Simulation summary

HfZrS₆ (Pm, no. 6), 2D slab, 1 layer; PBE+D3(BJ) (remark: doubtful); E_vac − E_CBM: 4.9 eV
α-cristobalite GeO₂, (001)-oriented surface, 9.1 Å film; HSE03; E_vac − E_CBM: 5.8 eV